{"formula": "Ir5Fe2V", "sg": "Fmm2, no. 42", "xc": "DFT (r2SCAN)", "average Bader charge of V [e]": 1.32, "average Bader charge of Fe [e]": 0.72, "average Bader charge of Ir [e]": -0.55}
{"formula": "ScNiRhAl", "sg": "F-43m", "xc": "DFT (r2SCAN)", "average QTAIM atomic volume of Sc [Å³]": 9.5, "average QTAIM atomic volume of Ni [Å³]": 16.4, "average QTAIM atomic volume of Rh [Å³]": 23.1, "average QTAIM atomic volume of Al [Å³]": 8.2}
{"formula": "Fe2NbHf", "sg": "Fm-3m, no. 225", "xc": "DFT (r2SCAN)", "partial DOS of Hf 5d states at EF per eV and Hf atom": 0.49, "partial DOS of Nb 4d states at EF per eV and Nb atom": 0.67, "partial DOS of Fe 3d states at EF per eV and Fe atom": 0.52}
{"formula": "CdHg2MgS4", "sg": "I-42m, no. 121", "xc": "r2SCAN+rVV10 shifted to the HSE06 gap", "calculated blueshift of the absorption onset from the bandgap [eV]": 0.03, "direct absorption onset at α = 10 μm⁻¹ [eV]": 2.95, "linear absorption coefficient (direct transitions, 589 nm) [per μm]": 5.0, "maximum theoretical PV efficiency for a 0.5-micrometer-thick absorber (direct absorption only) [%]": 27.0}
{"formula": "MnCs3Cl5", "sg": "I4/mcm, no. 140", "xc": "r2SCAN+U+rVV10", "Mn–Cl nearest-neighbor distance [angstrom]": 2.35, "Cs–Cl nearest-neighbor distance [angstrom]": 3.39}
{"formula": "AgIrF6", "sg": "R-3", "xc": "DFT (r2SCAN)", "calculated minimum direct band gap [eV]": 0.25, "calculated band gap in the presence of spin-orbit coupling [eV]": 0.16}
{"formula": "V2NpK3Se6", "sg": "C2/m, no. 12", "xc": "r2SCAN+rVV10", "magnetic moment per atom [μ_B/atom]": 0.67}
{"formula": "ZrSc3Li3S8", "sg": "R-3m, no. 166", "xc": "r2SCAN + spin-orbit coupling", "SOC-induced split-off energy of the valence band [eV]": 0.10, "valence-band spin splitting Δv [meV]": 0.00, "spin-splitting parameter α of the valence band [eV Å]": 0.00, "spin splitting ΔCB [meV]": 0.00, "CB spin-splitting coefficient α [eV Å]": 0.00}
{"formula": "Cu3CsS2", "sg": "P-3m1, no. 164", "xc": "r2SCAN+rVV10", "hole effective mass in the ab plane [m₀]": 0.71, "mh* along c [m₀]": 2.2}
{"formula": "PdTa2Se6", "sg": "C2/m, no. 12", "xc": "r2SCAN+rVV10", "average Bader charge of Pd [e]": 0.12, "average Bader charge of Ta [e]": 1.82, "average Bader charge of Se [e]": -0.63}
{"formula": "CoFeSrP2", "sg": "I-4m2, no. 119", "xc": "DFT (r2SCAN)", "bulk modulus [GPa]": 104}
{"formula": "CaAl2SiO4(OH)4", "sg": "I41/a", "xc": "DFT (r2SCAN)", "H–O nearest-neighbor distance [angstrom]": 0.96, "Si–O nearest-neighbor distance [angstrom]": 1.64, "Al–O nearest-neighbor distance [angstrom]": 1.86, "Ca–O nearest-neighbor distance [angstrom]": 2.39}
{"formula": "Pd2TbGe", "sg": "Pnma, no. 62", "xc": "DFT (r2SCAN)", "Pd–Ge nearest-neighbor distance [angstrom]": 2.52, "Tb–Ge nearest-neighbor distance [angstrom]": 3.00}
{"formula": "Cu3Zn3As4O16", "sg": "P2_1/c, no. 14", "xc": "r2SCAN+U", "average Bader charge of Cu [e]": 1.28, "average Bader charge of Zn [e]": 1.44, "average Bader charge of As [e]": 2.83, "average Bader charge of O [e]": -1.22}
{"formula": "Sn2PbBa3O9", "sg": "P-3m1, no. 164", "xc": "DFT (r2SCAN)", "VB1–VB2 splitting [eV]": 0.00}
{"formula": "Al3Au4La2Ge", "sg": "P-4m2, no. 115", "xc": "DFT (r2SCAN)", "abs. cross section per particle volume (small sphere in water, 400–700 nm) [μm²/μm³]": 21, "abs. cross section per particle volume (small sphere in water, 700–1350 nm) [μm²/μm³]": 6.6}
{"formula": "LiYbW2O8", "sg": "P2/c", "xc": "hybrid DFT (HSE06)", "calculated E_gap [eV]": 4.64}
{"formula": "Zr2AgTl3Se6", "sg": "C2/m, no. 12", "xc": "r2SCAN+rVV10", "per-atom electron population of the occupied Se(4p) states": 4.6, "occupied Se 4p band center relative to the valence band maximum [eV]": -3.04}
{"formula": "Sn3CoY2", "sg": "Cm, no. 8", "xc": "DFT (r2SCAN)", "Co–Sn nearest-neighbor distance [angstrom]": 2.50, "Y–Co nearest-neighbor distance [angstrom]": 2.94, "Y–Sn nearest-neighbor distance [angstrom]": 3.08}
{"formula": "Co2CaGeAs", "sg": "I4mm, no. 107", "xc": "DFT (r2SCAN)", "zz component of the Ca electric-field-gradient tensor in its principal axis system [×10²¹ V/m²]": -1.25, "electric field gradient asymmetry η at the calcium nucleus": 0.27, "magnitude of e²qQ/h at the Ca site [MHz]": 1.23, "highest Ca NQR frequency [MHz]": 0.262, "zz component of the Co electric-field-gradient tensor in its principal axis system [×10²¹ V/m²]": -2.58, "electric field gradient asymmetry η at the cobalt nucleus": 0.56}
{"formula": "Ca6Si2O", "sg": "Fm-3m, no. 225", "xc": "r2SCAN + spin-orbit coupling", "valence-band spin splitting Δv [meV]": 0.00, "spin-splitting parameter α of the valence band [eV Å]": 0.00, "spin splitting ΔCB [meV]": 0.00, "CB spin-splitting coefficient α [eV Å]": 0.00}
{"formula": "tvalchrelidzeite (Hg3SbAsS3)", "xc": "r2SCAN+rVV10", "effective electron mass at 16° to the a direction [m₀]": 0.38, "electron effective mass perpendicular to that direction [m₀]": 0.74}
{"formula": "HfZr2NiRh2Al3", "sg": "Amm2", "xc": "DFT (r2SCAN)", "magnitude of e²qQ/h at the Zr site [MHz]": 19.9, "highest Zr NQR frequency [MHz]": 5.71, "zz component of the Ni electric-field-gradient tensor in its principal axis system [×10²¹ V/m²]": 2.74, "electric field gradient asymmetry η at the nickel nucleus": 0.20, "magnitude of e²qQ/h at the Ni site [MHz]": 10.7, "highest Ni NQR frequency [MHz]": 5.40}
{"formula": "PuCe2Rb3Se6", "sg": "C2/m, no. 12", "xc": "r2SCAN+rVV10", "per-atom electron population of the occupied Rb(4p) states": 6.0, "occupied Rb 4p band center relative to the valence band maximum [eV]": -11.70, "per-atom electron population of the occupied Ce(5d) states": 1.7, "per-atom electron population of the occupied Ce(4f) states": 1.2, "occupied Ce 4f band center relative to the valence band maximum [eV]": -0.24, "per-atom electron population of the occupied Pu(6d) states": 2.0}
{"formula": "Sr2PtCu3Sb4", "sg": "P-4m2", "xc": "DFT (r2SCAN)", "calculated density [g cm⁻³]": 7.68}
{"formula": "RbNdGeS4", "sg": "P21/m", "xc": "r2SCAN+rVV10 shifted to the HSE06 gap", "refractive index at 33° from [001] at a wavelength of 589 nm": 2.24, "refractive index along the b axis at 589 nm": 2.29, "real part of the refractive index at 589 nm with the electric field 15° off the a axis": 2.35}
{"formula": "Cu10MgSr", "sg": "Pmmm, no. 47", "xc": "DFT (r2SCAN)", "ε2^inter(3 eV)": 7.7, "ε2^inter(5 eV)": 4.0}
{"formula": "InAu2Mg3La3", "sg": "P-62m, no. 189", "xc": "DFT (r2SCAN)", "rigidity modulus [GPa]": 20.3, "Young's modulus E [GPa]": 54.2, "Poisson's ratio": 0.34, "calculated density [g cm⁻³]": 7.05, "hydrostatic bulk modulus [GPa]": 53.0, "universal anisotropy factor AU": 1.3}
{"formula": "ZrK7P4", "sg": "Pmn2_1, no. 31", "xc": "r2SCAN+rVV10", "average Bader charge of K [e]": 0.74, "average Bader charge of Zr [e]": 1.72, "average Bader charge of P [e]": -1.73}
{"formula": "SnPa2S6", "sg": "C2/c, no. 15", "xc": "r2SCAN+rVV10", "per-atom electron population of the occupied S(3p) states": 4.4, "occupied S 3p band center relative to the valence band maximum [eV]": -2.04}
{"formula": "Sn5Sb4Te", "sg": "Immm, no. 71", "xc": "r2SCAN+rVV10", "abs. cross section per particle volume (small sphere in water, 400–700 nm) [μm²/μm³]": 6.9, "abs. cross section per particle volume (small sphere in water, 700–1350 nm) [μm²/μm³]": 2.4}
{"formula": "BaCuBe2F8", "sg": "C2/m", "xc": "r2SCAN shifted to the HSE06 gap", "direct absorption onset at α = 1 μm⁻¹ [eV]": 7.73, "calculated blueshift of the absorption onset from the bandgap [eV]": 2.95, "direct absorption onset at α = 10 μm⁻¹ [eV]": 7.84, "linear absorption coefficient (direct transitions, 589 nm) [per μm]": 0.00, "maximum theoretical PV efficiency for a 0.5-micrometer-thick absorber (direct absorption only) [%]": 0.0}